In4GaP4As (Imm2), (010) surface, 8.2 Å film by AM05 → computed bandgap 1.16 eV
Zr3Ir2AuAl3 (P-62m), (10-10) surface, 6.3 Å film by DFT (PBEsol) → computed bandgap 0.00 eV
Zn3BeS4 (Fmm2, orthorhombic) by M05 → computed bandgap 4.86 eV
PtFeTi2Sb2 (I-42d, tetragonal) by HSE06 hybrid DFT → computed bandgap 1.61 eV
Ag2HgO4 (I41/a) by HSE06 hybrid DFT → computed bandgap 1.87 eV
HfPo (P63/mmc, hexagonal), (10-10) face, 6.4 Å film by TASK → computed bandgap 0.38 eV
VCs2F4 (I4/mmm, tetragonal) by HSE06 hybrid DFT (remark: not the ground state) → computed bandgap 3.18 eV
GaCoRuTa (F-43m, cubic), (110) face, 8.5 Å film by HISS → computed bandgap 0.00 eV